Calculated properties

Calculations on SiMe3Cl adsorbed on bare Au(111) (coverage 0.86 per nm², intact) with r2SCAN+rVV10 (remark: the real surface's reconstruction is left out) yield a min. d(Cl–Au), adsorbate Cl to surface Au of 3.01 Å and a largest Δr(Si–Cl) upon adsorption of 0.024 Å.

Calculations on the surface step H2* → 2 H* over mixed Ni/Si-terminated NiSi(111) carrying 6.9 Cl per nm² (A = 1.16 nm²) with harmonic transition-state theory on optB88-vdW//rev-vdW-DF2 (remark: the same calculation in rev-vdW-DF2 missed its lab check on clean surfaces' barriers; DFT didn't follow the whole path) yield a log10 of the forward rate coefficient in s⁻¹ at 200 °C of 3.1, a log10 of the forward rate coefficient in s⁻¹ at 300 °C of 4.4, a log10 of the forward rate coefficient in s⁻¹ at 400 °C of 5.2 and a log10 γ (reaction probability per gas-phase collision with the surface, no blocking by the layer, 300 °C) of -7.0.

With r2SCAN ΔSCF, we obtain for a Zn atom (neighbours O at 1.88, 2.05, 2.07 and 2.41 Å; H at 1.80 Å; nearest metal In at 2.83 Å; 1.8 Å from the defect) at an O vacancy holding one H (charge -1; as H on metal; the missing O was bonded to 1 Ga and 2 Zn; nearest metals Zn at 1.6 Å, Ga at 1.6 Å, Zn at 2.6 Å, Zn at 2.7 Å and Zn at 3.4 Å) in amorphous In-Ga-Zn oxide (In:Ga:Zn = 2:1:1) (remark: not checked against measurements; a learned potential made the glass; it may ionize in a larger cell; metals trap two of the electrons, and in HSE06 such forms are almost never as stable as charge +1; without the cell's charged background, about 0.2 eV higher per unit of positive charge) a Zn 2p BE shift vs. mean Zn BE of the defect-free film of -0.14 eV.

Calculations on the Al-Mg pair (Al_Ti–Mg_Ti) in rutile titanium(IV) oxide (P42/mnm, #136) (charge -3, atom: O with 1 Ti at 1.79 Å, 1 Al at 1.87 Å and 1 Mg at 2.03 Å, 1.9 Å from the defect) with PBEsol ΔSCF on r2SCAN geometries (remark: such values missed their lab check) yield an E_B(O 1s) − E_B(O 1s, perfect crystal) of -0.15 eV.

With HSE06 (relaxed in HSE06), we obtain for an H-occupied O vacancy in amorphous In-Sn oxide with In:Sn = 1:1 (Fermi energy set to the CBM, with respect to ½O2 and ½H2) (remark: a learned potential made the glass; not checked against measurements; some of its traps are shallow in r2SCAN, and may ionise in a larger cell; at some sites another trap is over 1 eV lower) a site-to-site standard deviation of the formation energy in charge state -1 of 0.83 eV.

Calculations on GaEt3 adsorbed on θ-TaN(0001), with a full layer of NH in the places of the next N (molecularly adsorbed at 1.12 per nm²) with vdW-DF2 (remark: not checked against measurements; an idealized termination) yield an electronic adsorption energy ΔE_ads, exothermic negative of -0.76 eV.

Calculations on V_O defect in amorphous InGaZnO4 generated with a cooling rate of 270 K/ps (168-atom supercell, sample 6) with HSE06 (relaxed in HSE06) + transition-state theory with r2SCAN prefactors (remark: a learned potential made the glass; not checked against measurements) yield a log10 D_0 (cm²/s), q = +2, 100–400 °C of -1.6.

With RPBE ΔSCF on r2SCAN+rVV10 geometries, we obtain for an N atom (bonded to 3 Al of the surface) of reacted NO (split into N (on Al) and O (on Al)) on clean (111) surface of aluminum (coverage 0.91 × 10¹⁴ cm⁻²) (remark: not checked against measurements; other products may be lower) a work-function-corrected N 1s binding energy shift vs. N with 3 bonded H neighbours in NH3 vapour (Φ of the adsorbate-free surface added) of -5.95 eV.

Calculations on a Fe interstitial defect in tetragonal Nb4N3 (I4/mmm, #139) with r²SCAN (remark: not checked against measurements) yield a dissolution energy of Fe, referenced to bulk Fe of 3.63 eV.

Calculations on the etch step *Ga + *SbH2 + HF(g) → *Ga-F + SbH3(g) (HF turning SbH2 into SbH3; once the site has reacted with 2 HF) on bare (110) facet of GaSb (cell area 1.58 nm²) with HSE06-D3(BJ)//r2SCAN+rVV10 (remark: not checked against measurements; the reference surface relaxed to a lower form) yield a pre-reaction adsorption energy, negative for a bound state of -0.48 eV, a reaction energy ΔE = E(separated products) − E(separated reactants) of 1.66 eV and a reaction energy before product desorption, relative to the separated reactants of 0.45 eV.

With RPBE, we obtain for in-plane migration of the substitutional Mn plus Ru-site vacancy pair along the Σ3 (112)[1-10] symmetric tilt boundary of RuAl with the CsCl structure (remark: not checked against measurements; a path might leave an antisite behind) a barrier height for diffusive migration along [11-1] of 2.77 eV, a minimum migration barrier over directions, relative to the bulk value of 0.02 eV and a migration barrier in the easiest direction minus the bulk's, plus the segregation energy of -0.31 eV.

Calculations on a vacancy of Si next to interstitial H in 3C-SiC (F-43m) (in its lowest form at each charge) with r²SCAN (remark: the spin is unsure; not checked against measurements) yield a lowest principal value of the force dipole tensor at defect charge q = 0 (positive when it dilates the crystal) of 3.7 eV, a middle principal value of the elastic dipole tensor P_ij at q = 0 (positive = expands the crystal) of 5.7 eV and a maximum eigenvalue of the elastic dipole tensor P_ij for q = 0 (positive = expansive) of 6.7 eV.

With harmonic transition-state theory on r2SCAN+rVV10//rev-vdW-DF2, we obtain for decomposition of RuCl2(CO)3* to RuCl(CO)3* + Cl* on Ru/Si-terminated RuSi(110) in the CsCl structure type, preloaded with 10.3 H/nm² (A = 0.97 nm²) (remark: the same calculation in rev-vdW-DF2 missed its lab check on clean surfaces' barriers; may be too fast, as any rise to the separated fragments isn't counted) a log10 of the forward rate coefficient in s⁻¹ at 200 °C of 7.6, a log10 of the forward rate coefficient in s⁻¹ at 300 °C of 8.6, a log10 of the forward rate coefficient in s⁻¹ at 400 °C of 9.2 and a log10 γ (reaction probability per gas-phase collision with the surface, no blocking by the layer, 300 °C) of 0.0.

Calculations on the reaction AsH3(g) + H* → AsH2* + H2(g) (exchange with a surface group; the two bonds swap partners) at a surface Sn atom next to Ge on H-covered Ge(001)-2×1 (2.56 nm² cell) with RPBE//r2SCAN+rVV10 (remark: not checked against measurements) yield an energy barrier measured from the adsorbed state of 1.27 eV, an E_TS relative to separated reactants of 1.45 eV, an activation energy of the reverse reaction starting from the adsorbed products of 1.82 eV and an overall energy barrier including desorption (largest rise from any state to a later one) of 1.45 eV.

With ωB97M-V/SMD//B3LYP-D4, we obtain for the first intermediate in the aqueous cleavage of the Si-N bond of Si(NH2)(OH)2-NHSiH3 (a cluster model of silicon nitride) by HO2⁻ (keeping its O-O bond) (3 further explicit waters, etchant at 1 mol/L, associative path; at this point: adduct) a Wiberg bond order (WBO) of the silicon–nitrogen bond to the leaving group of 0.74, an IAO charge on the central Si atom of 1.76 e and a partial charge on the leaving nitrogen from intrinsic atomic orbital analysis of -1.18 e.

Calculations on adsorbed CH3CH2OH on Mo(110) with preadsorbed C6H6 at 1.7 per nm² (A = 1.75 nm²) with optB88-vdW//rev-vdW-DF2 (remark: the same calculation in rev-vdW-DF2 missed its lab check on clean surfaces) yield an adsorbate binding energy (negative = attractive) of -0.81 eV.

With r2SCAN with HSE06 band edges, we obtain for a Fe interstitial defect in YAG (yttrium aluminium garnet) (dopant-favourable growth limit, μ_Fe − μ_Fe(elemental) = 0 eV) (remark: a lower state may be missing; an unsure finite-size correction; not checked against measurements) a defect formation energy of the +4 charge state for E_F at the valence band edge of -5.14 eV and a defect formation energy of the +3 charge state for E_F at the valence band edge of -4.67 eV.

Calculations on In_Hf near the a-HfO2/a-In3GaZn2O8 interface (in a-HfO2 at 2.1 Å from interface 1, site with 8 bonds to O, E_F set at the a-In3GaZn2O8 valence-band edge, against tetragonal In and hcp Hf phases) with HSE (remark: one site in one model; a hybrid's energy for a metal is a doubtful reference; not checked against measurements) yield a ΔH_f (q = +1) of 6.81 eV, a ΔH_f (q = 0) of 8.06 eV and a ΔH_f (q = -1) of 8.76 eV.

Calculations on a Ru substitutional on In in InP (indium monophosphide) (total spin moment of 0 μB in the +1 charge state and 1 μB in the 0 charge state) with r2SCAN + one-dimensional multiphonon theory with HSE06 coupling (remark: from an extrapolated curve; other routes probably dominate; such values missed their lab check badly, and real capture can be far faster) yield a σ_n(T = 300 K) for direct multiphonon capture of an electron at a defect of charge +1 of 5.6e-17 cm².

Calculations on an O atom (bonded to 2 In and 2 Zn; 2.80 Å from the defect) at interstitial H (charge +1; as a hydroxyl; nearest metals Zn at 2.5 Å, In at 2.5 Å, In at 2.8 Å, In at 2.9 Å and Ga at 2.9 Å) in In-Ga-Zn oxide (amorphous, 3:1:2 metal atomic ratio) with LAK on r2SCAN geometries (remark: such values missed their lab check; a learned potential made the glass) yield a ¹⁷O quadrupolar coupling constant C_Q of 2.20 MHz.

Calculations on the reaction As-As + HF → As-F + H-As of one molecule with one As-As bond in a-As2Se3 (single 2.57 Å As–As bond, a low-TS choice, attacked As linked to 2 Se and 1 As, leaving As linked to 2 Se and 1 As at angles of 93° and 104° to the bond) with r2SCAN+rVV10 (remark: this method missed its lab check on reaction energies; a learned potential made the glass) yield a Gibbs energy of reaction Δ_rG (25 °C, all partial pressures 1 bar) of 0.58 eV, a Gibbs energy of reaction Δ_rG (400 °C, all partial pressures 1 bar) of 1.11 eV and a Gibbs energy of reaction Δ_rG (900 °C, all partial pressures 1 bar) of 1.79 eV.

Calculations on a shorted capacitor of wurtzite AlN (0001) between Ti-ended TiN(111) electrodes (8 cation planes thick, rock-salt TiN strained to fit the film, abrupt single-domain model, with 1/3 N added for each outermost cation at its top interface, at the bottom electrode) with LDA on r2SCAN+rVV10 geometries (remark: the same calculation in r2SCAN+rVV10 missed its lab check; includes any change in the interface's bonding) yield an electron barrier with polarization pointing away from the electrode minus that with it pointing toward the electrode of -0.26 eV.

Calculations on the reaction CH3OH* → CH3O* + H* on Hf/N-terminated HfN(100) with RPBE//rev-vdW-DF2 (remark: not checked against measurements) yield a reaction energy relative to isolated adsorbed species, without coadsorbate interactions of -1.59 eV.

With r²SCAN, we obtain for a Ga atom (bonded to 5 O at 1.89 to 1.96 Å) in amorphous Ga2O3 (melt-quench model no. 5, without defects) (remark: such values missed their lab check; a learned potential made the glass) a ⁷¹Ga quadrupole coupling constant (C_Q) of 20.8 MHz and an EFG tensor asymmetry of 0.64.

With dielectric-dependent range-separated hybrid r2SCAN, we obtain for Mo-site Ca in free-standing 2H-MoS2 single layer (remark: such values missed their lab check) a transition level ε(−/2−) measured from the VBM of 2.34 eV, a transition level ε(−/2−) measured down from the CBM of 0.41 eV and a (-1/-2) transition level referenced to vacuum of -4.32 eV.

Calculations on the aqueous cleavage of the Si-O bond of Si(CH3)2-O in the ring Si(CH3)2O(SiH2O) (a cluster model of a low-k organosilicate) by water (in neat water with 3 additional explicit waters, associative route) with ωB97M-V/SMD//B3LYP-D4 (remark: this method missed its lab check) yield an electronic complexation energy (reactant complex minus separated reactants) of -18.6 kJ mol⁻¹, a TS1 electronic energy relative to the free reactants (Si-O bond forms) of -14.2 kJ mol⁻¹, an electronic energy ΔE of the addition intermediate referenced to the free reactants of -23.9 kJ mol⁻¹, an electronic energy of the silicon–oxygen bond cleavage transition state (TS2) referenced to the infinitely separated reactants of 0.5 kJ mol⁻¹ and an electronic energy of the post-reactive complex measured from the reactants at infinite separation of -126.3 kJ mol⁻¹.

Calculations on a vanadium substitutional on Si in beta-trisilicon tetranitride (P63/m, #176) (charge 0, spin 1/2, about Cs symmetry, nucleus: V with 4 N at 1.84 to 1.87 Å, part of the defect and with the most spin) with HSE yield a N↑ − N↓ in the atom's Voronoi cell of 0.975 electrons, an integrated s spin density inside the atomic PAW sphere of 0.008 electrons, an atomic p spin population ρ_p (PAW sphere) of 0.006 electrons and a N_d↑ − N_d↓ in the atom's PAW sphere of 0.961 electrons.

With r²SCAN, we obtain for wurtzite GaN with 8.33% Be and 8.33% Ge on the cation sublattice (zero stress, one Ga40Be4Ge4N48 SQS supercell, coherent switching path through the planar layered-hexagonal structure) (remark: not checked against measurements) a ferroelectric switching energy barrier of 456.8 meV per formula unit, an end-point energy difference of the switching path (final minus initial) at fixed dopant arrangement of -0.8 meV per formula unit and a spontaneous polarisation along c, taken as half the switched charge of 136.0 μC/cm2.

Calculations on a Ga atom (bonded to 3 C, and to N of the surface) of intact adsorbed GaMe3 on Si(100)-(2×1) with every dimer capped by one NH2 and one H, the NH2 groups aligned on one side of the row (coverage 0.85 × 10¹⁴ cm⁻²) with r2SCAN ΔSCF on r2SCAN+rVV10 geometries (remark: not checked against measurements) yield a Ga 2p3/2 binding energy shift relative to Ga bonded to 3 C in gas-phase trimethylgallium of -2.94 eV, a ΔE_IS(Ga 2p3/2) relative to Ga bonded to 3 C in gaseous GaMe3 of -1.41 eV and a ΔE_FS, final-state Ga 2p3/2 shift relative to Ga with 3 C neighbors in free Ga(CH3)3 of -1.53 eV.

With GGA-PBEsol, we obtain for the band of the Si-O stretch of OH bonded to Si (mixed with the bend of OH bonded to Si; motion of the slab's own bonds; 5 modes per cell) at the reacting site before the step Hf-O-H* + AlMe3 → Hf-O-AlMe2* + CH4 (earlier: HfCl4 binds at O-H and loses Cl as HCl, then H2O replaces the grafted group's Cl with OH, releasing HCl (three times)) on α-cristobalite SiO2(101) surface with 4.9 single silanol groups per nm² (simulation cell of 1.6 nm²) (remark: not checked against measurements) an I_IR per cell (E ⊥ surface) of 200 km/mol.

Calculations on vacancy-mediated migration of Ir in hexagonal TaSi2 (tantalum disilicide) (P6222, #180) (substituting for Si, as a complex with a vacant Si site) with optB86b-vdW on r2SCAN geometries (remark: not checked against measurements) yield an impurity–vacancy binding energy (positive if attractive) of 0.30 eV.

Calculations on the band of the in-plane vibration of H bonded to three Rh (8 modes per cell) at the reacting site after the step SiH3* → SiH2* + H* (earlier: SiH4 dissociates at its bond to H) on clean (111) surface of rhodium (simulation cell of 1.0 nm²) with r2SCAN+rVV10 (remark: such values missed their lab check in r2SCAN+rVV10; two H had left the Si atom beforehand, which the equation doesn't show; the product may have lower forms) yield an ω_harm (intensity-weighted mean) of 808 cm^-1 and a harmonic band position after H → D exchange of 572 cm^-1.